Formula & System & Method & Remark & Stable defect charge state q from VBM to CBM of Si [e] \\
\hline
Si dangling bond (backed by two O and one Si) with added Br near the interface of SiO2 on Si(001) (model 2) & a-SiO$_2$ side of interface 1, d = 0.9 Å & HISS & one site in one model; shallow levels aren't counted; a lower structure may be missing; its depth differs with its charge & 0.00 \\
O vacancy near the interface of HfO$_2$/SiO$_2$ on Si(001) & d = 0.8 Å into a-SiO$_2$ from the second SiO$_2$–HfO$_2$ interface (#3), site coordinated by 2 Hf and 1 Si & r2SCAN & one site in one model; shallow levels aren't counted; the defect moves or rebonds away from this site & 0.00 \\